Calculated properties

Q: What does anisotropic Eliashberg theory in r²SCAN give for monoclinic Ba3Cu4Sb4 (barium copper antimonide) (space group C2/m, #12)?
A: The superconducting transition temperature from anisotropic Eliashberg theory with the r2SCAN functional is 0.3 K.

Q: What does anisotropic Eliashberg theory in r²SCAN give for orthorhombic intermetallic Tb3Ag3Ga8 (space group Immm, #71)?
A: The superconducting transition temperature from anisotropic Eliashberg theory with the r2SCAN functional is 0.0 K.

Task: estimate the anisotropic Eliashberg theory in r²SCAN result for monoclinic Hf3ZrN2 (hafnium zirconium nitride) (space group Pm, #6).
Answer: superconducting transition temperature from anisotropic Eliashberg theory with the r2SCAN functional 1.0 K